DFT results

r²SCAN+rVV10 gives Y8Ge5Sb (I-4) a density of 5.68 g/cm³, an energy above competing phases of 17 meV/atom, a cohesive energy of 5.18 eV/atom and a states at Fermi level of 0.58 per eV per atom.
r²SCAN gives K2La2AlNb2O10 (I4/mmm) a density of 5.31 g/cm³, an energy above competing phases of 20 meV/atom, a cohesive energy of 6.32 eV/atom and a states at Fermi level of 0.07 per eV per atom.
r²SCAN gives cubic Al4BaLa3O12 (Im-3m) a density of 6.37 g/cm³, an energy above competing phases of 55 meV/atom, a cohesive energy of 6.51 eV/atom and a states at Fermi level of 0.43 per eV per atom.
r²SCAN+rVV10 gives TlHo3(AsO4)4 (P-4m2) a density of 6.78 g/cm³ and an energy above competing phases of 18 meV/atom.
r²SCAN+rVV10 gives trigonal Nd2PRbTe2 (P-3m1) a density of 5.45 g/cm³ and an energy above competing phases of 46 meV/atom.
r²SCAN gives LiCu3ZnSi2S7 (Cc) a density of 3.57 g/cm³, an energy above competing phases of 25 meV/atom and a cohesive energy of 3.94 eV/atom.
r²SCAN gives Zn3Au2O6 (Cccm) a density of 7.63 g/cm³, an energy above competing phases of 99 meV/atom and a cohesive energy of 3.46 eV/atom.
r²SCAN predicts that orthorhombic perovskite InO3Y has a density of 6.46 g/cm³, an energy above competing phases of 44 meV/atom and a cohesive energy of 5.81 eV/atom.
r²SCAN+U gives trigonal NiO6U2 (P321) a density of 8.80 g/cm³ and an energy above competing phases of -16 meV/atom.
r²SCAN+rVV10 predicts that trigonal Ba2Pd (P-3m1) has a density of 4.68 g/cm³, a cohesive energy of 3.38 eV/atom and a states at Fermi level of 0.424 per eV per atom.
r²SCAN predicts that NaLuPt6Ag2B2 (Amm2) has a density of 14.15 g/cm³, an energy above competing phases of 113 meV/atom, a cohesive energy of 5.29 eV/atom and a states at Fermi level of 0.16 per eV per atom.
r²SCAN predicts that tetragonal BF4Na (I-4) has a density of 2.50 g/cm³ and a cohesive energy of 4.89 eV/atom. As measured, BF4Na (Cmcm) has a density of 2.47 g/cm³ (293.15 K).
r²SCAN+rVV10 predicts that trigonal CuGe3SbTe (P3m1) has a density of 5.78 g/cm³, an energy above competing phases of 43 meV/atom, a cohesive energy of 3.60 eV/atom and a states at Fermi level of 0.16 per eV per atom.
r²SCAN predicts that rhombohedral Ca4Hf3O12Ti (R-3) has a density of 5.91 g/cm³, an energy above competing phases of 40 meV/atom and a cohesive energy of 6.87 eV/atom.
r²SCAN predicts that monoclinic As31B29NiSi2 (Cm) has a density of 5.19 g/cm³ and a cohesive energy of 4.56 eV/atom.
r²SCAN predicts that orthorhombic Dy3GaO6 (Cmc2_1) has a density of 8.23 g/cm³ and an energy above competing phases of -3 meV/atom.
r²SCAN predicts that tetragonal RuSiSr (P4/nmm) has a density of 4.70 g/cm³, an energy above competing phases of -17 meV/atom, a cohesive energy of 4.90 eV/atom and a states at Fermi level of 0.28 per eV per atom.
PBEsol gives cubic Cu2TbTl (Fm-3m) a density of 11.43 g/cm³ and a states at Fermi level of 0.32 per eV per atom.
r²SCAN gives trigonal Hf2N6RbSc3 (P-3m1) a density of 7.10 g/cm³, an energy above competing phases of 6 meV/atom and a cohesive energy of 6.39 eV/atom.
r²SCAN+rVV10 predicts that orthorhombic Be4Se3Te (Pmn2_1) has a density of 4.53 g/cm³, an energy above competing phases of 30 meV/atom and a cohesive energy of 4.06 eV/atom.
r²SCAN predicts that cubic CoNi2Zn (Fm-3m) has a density of 8.86 g/cm³, a cohesive energy of 3.93 eV/atom and a states at Fermi level of 0.683 per eV per atom.
r²SCAN gives tetragonal CCaGa2Mn2 (P4/mmm) a density of 5.46 g/cm³, an energy above competing phases of 73 meV/atom, a cohesive energy of 3.91 eV/atom and a states at Fermi level of 0.33 per eV per atom.
r²SCAN gives gamma-AlTi (P4/mmm) a density of 3.86 g/cm³, an energy above competing phases of -21 meV/atom, a cohesive energy of 4.58 eV/atom and a states at Fermi level of 0.75 per eV per atom. Experimentally, AlTi (L1_0, P4/mmm) has a cohesive energy of 4.51 eV per atom. Experimentally, AlTi (γ, P4/mmm) has a density of 3.83 g/cm³.
r²SCAN predicts that La5Ni6MoN18 (Cm) has a density of 4.88 g/cm³, an energy above competing phases of 168 meV/atom, a cohesive energy of 5.11 eV/atom and a states at Fermi level of 0.38 per eV per atom.
r²SCAN+U gives 2H-BaCoO3 a density of 6.13 g/cm³ and an energy above competing phases of -28 meV/atom. When BaCoO3 (P63/mmc) is measured, the density is 6.1 g/cm³ (BaNiO3 type).
r²SCAN+U gives monoclinic As7CCu4FO31Sr8 (Pm) a density of 4.25 g/cm³ and an energy above competing phases of 24 meV/atom.
r²SCAN predicts that cubic Ga4Mn (Im-3m) has a density of 6.42 g/cm³, an energy above competing phases of -36 meV/atom, a cohesive energy of 3.06 eV/atom and a states at Fermi level of 0.22 per eV per atom.
r²SCAN predicts that trigonal Ba26NO26Y (P-3m1) has a density of 5.97 g/cm³, an energy above competing phases of 26 meV/atom and a cohesive energy of 5.22 eV/atom.
r²SCAN predicts that orthorhombic GaGe2Ni6Sb (Pmc2_1) has a density of 8.69 g/cm³, a cohesive energy of 4.37 eV/atom and a states at Fermi level of 0.559 per eV per atom.
HSEsol gives Cs16Ag7In8BrCl48 (I4/mmm) a density of 4.03 g/cm³ and an energy above competing phases of 16 meV/atom.
r²SCAN predicts that rhombohedral CoNi2Pt2 (R-3m) has a density of 14.65 g/cm³, an energy above competing phases of 151 meV/atom, a cohesive energy of 5.05 eV/atom and a states at Fermi level of 1.09 per eV per atom.
r²SCAN+rVV10 gives rhombohedral Ca3Pb4S7 (R3) a density of 5.59 g/cm³, an energy above competing phases of 16 meV/atom and a cohesive energy of 4.32 eV/atom.